surface obtained by adding 13.5 F atoms per nm² to pristine Si(100) with tilted dimers in p(2×2) order, one impact of a neutral 25 eV Kr atom, incident along the normal, aimed at a point 0.1 Å from the highest Si atom, on a line that passes 1.30 Å from F 0.8 Å above the top and 1.50 Å from F 0.6 Å above the top, slab at 0 K / r2SCAN molecular dynamics (remark: not checked against measurements; the slab is thin for this impact; one trajectory, not a mean) / kinetic energy Ek of Kr after scattering from the surface 0.60 eV / reflected Kr energy as a percentage of its incident energy 2.4 % / θ_out of reflected Kr w.r.t. the surface normal 36 ° / angular deflection of the scattered krypton from its initial direction 144 °